Calculated properties

According to r2SCAN meta-GGA, ZrNbC2 (P4/mmm) has a closest Nb–C contact distance of 2.29 Å and a closest Zr–C contact distance of 2.29 Å. At the r2SCAN+rVV10 level, Y8Si3AsTe3 (R-3m) shows a closest Y–Si contact distance of 2.85 Å, a closest Y–As contact distance of 2.91 Å and a closest Y–Te contact distance of 3.11 Å. At the r2SCAN meta-GGA level, hexagonal Nb2Ni3Cu (P63/mmc, hexagonal) shows a nearest-neighbour Ni–Ni distance of 2.37 Å, a closest Ni–Cu contact distance of 2.40 Å and a closest Nb–Ni contact distance of 2.77 Å. At the r2SCAN+U level, rhombohedral ZnCoFe4O8 (R3m, rhombohedral) shows a closest Fe–O contact distance of 1.90 Å, a closest Co–O contact distance of 1.95 Å and a closest Zn–O contact distance of 2.07 Å. According to r2SCAN+rVV10, Rb6US6 (R-3) has a closest U–S contact distance of 2.60 Å and a closest Rb–S contact distance of 3.18 Å. At the r2SCAN+U level, orthorhombic Li3MnO2F2 (Cmmm, orthorhombic) shows a closest Mn–O contact distance of 1.91 Å and a closest Li–F contact distance of 2.00 Å. According to r2SCAN+rVV10, K3TlIn2Br6 (C2/m) has a closest K–Br contact distance of 3.25 Å, a closest In–Br contact distance of 3.31 Å and a closest Tl–Br contact distance of 3.32 Å. According to r2SCAN meta-GGA, tetragonal Nb2VMo5 (I4/mmm, tetragonal) has a nearest-neighbour Mo–Mo distance of 2.74 Å, a closest Nb–Mo contact distance of 2.74 Å and a closest V–Mo contact distance of 2.74 Å. According to r2SCAN meta-GGA, monoclinic La3Au4Ge4 (C2/m, monoclinic) has a nearest-neighbour Ge–Ge distance of 2.51 Å, a closest Au–Ge contact distance of 2.52 Å, a closest La–Au contact distance of 3.26 Å and a closest La–Ge contact distance of 3.29 Å. At the r2SCAN meta-GGA level, tetragonal BaMg4 (I4/mmm, tetragonal) shows a nearest-neighbour Mg–Mg distance of 2.90 Å and a closest Ba–Mg contact distance of 3.56 Å. At the r2SCAN+rVV10 level, triclinic Ga(PHS3)(SH) (P1, triclinic) shows a closest H–S contact distance of 1.35 Å, a closest P–S contact distance of 2.10 Å and a closest Ga–S contact distance of 2.23 Å. According to r2SCAN meta-GGA, rhombohedral LaTi4Se8 (R-3m, rhombohedral) has a closest Ti–Se contact distance of 2.56 Å and a closest La–Se contact distance of 2.95 Å.